First-principles data

[r²SCAN+rVV10] amorphous Si46N32C26H28 (SiCN:H, [H] = 21 at.%), reaction Si-N + H2 → Si-H + H-N of one molecule with one Si-N bond, at one 1.94 Å bond picked for a low transition state, with the attacked Si bonded to 2 N and 2 C, and the leaving N to 3 Si at angles of 103° and 144° to the bond, with the molecule beside it, before it reacts (remark: the glass is a bond-switching model): leaving-group distance d(Si–N_lg) at the attacked Si = 1.93 Å, interatomic distance from the attacked Si center to the attacking H of the reacting molecule = 2.63 Å, d(H_attacking–H_transferred) = 0.74 Å, N(leaving)–H(transferred) distance = 3.31 Å
[HSE06] aluminum- and chlorine-doped tetragonal ZrO2 (space group P42/nmc) with Al on 3.12% of the cation sites and Cl on 1.56% of the anion sites, unstressed, disorder represented by a single Zr31AlO63Cl quasirandom cell (remark: not checked against measurements): shortest pseudocubic lattice parameter = 5.086 Å, intermediate pseudocubic lattice parameter = 5.086 Å, longest pseudocubic lattice constant = 5.228 Å
[PBEsol ΔSCF on r²SCAN+rVV10 geometries] surface-hydroxylated bixbyite-structured In2O3(111) bearing 3.4 bridge-bonded OH per nm², surface In atom (bonded to 5 O; 1.5 Å below the adsorbate-free surface's top heavy atom) beside the adsorbed product of the step O-H* + GaMe3 → O-GaMe2* + CH4, adsorbed at an areal density of 0.56/nm² (remark: its lab check passed, but had no case like this; the product may have lower forms): EB(In 3d5/2) − EB(substrate In 3d5/2) = 0.49 eV
[PBEsol (partly with r²SCAN force constants) + T-matrix and Boltzmann transport] cubic diamond (carbon), interstitial lithium, charge state q = 0, spin S = 1/2, defect density 1×10²⁰ cm⁻³ (remark: the same calculation in r2SCAN missed its lab check; leaves out scattering by the defect's spin or reorientation; from a small supercell, whose images affect the defect strongly): mean defect scattering rate of 4 THz phonons = 0.18 ns⁻¹, mean defect scattering rate of 6 THz phonons = 1.0 ns⁻¹, mean defect scattering rate of 8 THz phonons = 4.0 ns⁻¹, mean defect scattering rate of 12 THz phonons = 45 ns⁻¹, mean defect scattering rate of 16 THz phonons = 100 ns⁻¹, mean defect scattering rate of 24 THz phonons = 100 ns⁻¹